Simulation summary

Formula, Space group, Method, Result, observed
monoclinic Zr₄GeTe₅, C2/m, r2SCAN+rVV10, theoretical density 6.52 g/cm³; signed distance to the hull of all other phases (positive above) 30 meV per atom; cohesive energy Ec 5.07 eV per atom; electronic density of states at the Fermi level N(EF) 0.40 per eV per atom, -
tetragonal ordered Mg₀.₂₅Hg₀.₂₅Cd₀.₅Te, I4̄, r2SCAN+rVV10, theoretical density 5.81 g/cm³; signed distance to the hull of all other phases (positive above) 8 meV per atom; cohesive energy Ec 2.45 eV per atom, -
orthorhombic ordered Fe₃Ga₀.₅Al₀.₅, Cmmm, r²SCAN, theoretical density 7.42 g/cm³; signed distance to the hull of all other phases (positive above) 7 meV per atom; cohesive energy Ec 4.45 eV per atom; electronic density of states at the Fermi level N(EF) 0.40 per eV per atom, -
orthorhombic ErNiIr, Imma, r²SCAN, theoretical density 14.45 g/cm³; signed distance to the hull of all other phases (positive above) -13 meV per atom; electronic density of states at the Fermi level N(EF) 0.83 per eV per atom, -
triclinic Ag₁₆Cu₈RuO₄(PO₄)₇, P1, r²SCAN, theoretical density 6.19 g/cm³; signed distance to the hull of all other phases (positive above) 96 meV per atom; cohesive energy Ec 4.24 eV per atom, -
rhombohedral AlNbO₃, R3̄, r2SCAN+rVV10, theoretical density 5.52 g/cm³; signed distance to the hull of all other phases (positive above) 125 meV per atom; cohesive energy Ec 6.66 eV per atom, -
Ba2ZnN2, I4/mmm, r2SCAN+rVV10, theoretical density 5.52 g/cm³; signed distance to the hull of all other phases (positive above) -55 meV per atom; cohesive energy Ec 3.81 eV per atom, -
La3Pt8Ga3, Pnnm, r2SCAN+rVV10, theoretical density 13.64 g/cm³; signed distance to the hull of all other phases (positive above) 30 meV per atom; cohesive energy Ec 6.07 eV per atom; electronic density of states at the Fermi level N(EF) 0.35 per eV per atom, -
triclinic MnTi₇Si₈O₂₈, P1, r2SCAN+U, theoretical density 3.62 g/cm³; signed distance to the hull of all other phases (positive above) 8 meV per atom, -
rhombohedral Sc₃AlO₆, R3̄, r²SCAN, theoretical density 3.90 g/cm³; signed distance to the hull of all other phases (positive above) -1 meV per atom; cohesive energy Ec 6.99 eV per atom, -
chalcopyrite CuAlTe₂, -, r²SCAN, theoretical density 5.24 g/cm³; signed distance to the hull of all other phases (positive above) -35 meV per atom; cohesive energy Ec 3.43 eV per atom, density 5.5 g/cm³ (chalcopyrite)
orthorhombic SiSeS, Ima2, r2SCAN+rVV10, theoretical density 2.91 g/cm³; signed distance to the hull of all other phases (positive above) 18 meV per atom; cohesive energy Ec 4.13 eV per atom, "SiSeS (phase not stated): density 2.67 g/cm³ (orthorhombic, shock-synthesised, X-ray density)"
tetragonal ScNb₂O₆, P4₂/mnm, r²SCAN, theoretical density 5.07 g/cm³; signed distance to the hull of all other phases (positive above) 49 meV per atom; cohesive energy Ec 6.89 eV per atom; electronic density of states at the Fermi level N(EF) 0.19 per eV per atom, -
ZrV2Se4, Cm, r²SCAN, theoretical density 5.71 g/cm³; signed distance to the hull of all other phases (positive above) -1 meV per atom; cohesive energy Ec 4.87 eV per atom, -
monoclinic ZnIn₂TeS₃, P2/m, r2SCAN+rVV10, theoretical density 4.85 g/cm³; signed distance to the hull of all other phases (positive above) 44 meV per atom; cohesive energy Ec 3.38 eV per atom, -
CuAu-ordered GaAlAs2, P-4m2, r²SCAN, theoretical density 4.49 g/cm³; signed distance to the hull of all other phases (positive above) 4 meV per atom; cohesive energy Ec 3.57 eV per atom, -
NaYSe2, R-3m, r2SCAN+rVV10, theoretical density 4.45 g/cm³; signed distance to the hull of all other phases (positive above) -155 meV per atom; cohesive energy Ec 4.71 eV per atom, -
rhombohedral BaCa₂(AsO₄)₂, R3̄, r²SCAN, theoretical density 4.68 g/cm³; signed distance to the hull of all other phases (positive above) 19 meV per atom; cohesive energy Ec 5.15 eV per atom, -
Eu3InO, Pm-3m, r²SCAN, theoretical density 7.69 g/cm³; signed distance to the hull of all other phases (positive above) -37 meV per atom; cohesive energy Ec 3.91 eV per atom; electronic density of states at the Fermi level N(EF) 1.86 per eV per atom, -
rhombohedral CaAg₆Sn₂, R3̄m, r2SCAN+rVV10, theoretical density 7.82 g/cm³; cohesive energy Ec 3.12 eV per atom; electronic density of states at the Fermi level N(EF) 0.389 per eV per atom, -
monoclinic K₄GeSe₄, P2₁, r2SCAN+rVV10, theoretical density 3.21 g/cm³; signed distance to the hull of all other phases (positive above) 42 meV per atom; cohesive energy Ec 3.21 eV per atom, "K4GeSe4 (cubic): density 3.155 g/cm³ (203 K, calculated from X-ray cell)"
hexagonal LiIr, P6̄m2, r²SCAN, theoretical density 12.48 g/cm³; signed distance to the hull of all other phases (positive above) 24 meV per atom; cohesive energy Ec 4.61 eV per atom; electronic density of states at the Fermi level N(EF) 0.54 per eV per atom, -
cubic LiRhAl₂, Fm3̄m, r2SCAN+rVV10, theoretical density 5.08 g/cm³; signed distance to the hull of all other phases (positive above) -26 meV per atom; cohesive energy Ec 4.46 eV per atom; electronic density of states at the Fermi level N(EF) 0.35 per eV per atom, -
Sr4Al2O6(O2), P21/c, r²SCAN, theoretical density 4.29 g/cm³; signed distance to the hull of all other phases (positive above) 106 meV per atom; cohesive energy Ec 5.52 eV per atom, -